DFT results

| compound | system | theory | remark | thermodynamic transition level ε(+3/+2) relative to the valence band maximum of amorphous InGa3Zn2O8 [eV] |
|---|---|---|---|---|
| substitutional C on an O site with added H near the amorphous Al2O3/amorphous InGa3Zn2O8 interface | in the amorphous InGa3Zn2O8, 5.9 Å away from interface 1 | r²SCAN | one site in one model; one charge is only metastable; the glass itself may hold the carrier; includes a wider rearrangement of the stack; the same calculation in HSE06 missed its lab check | 2.25 |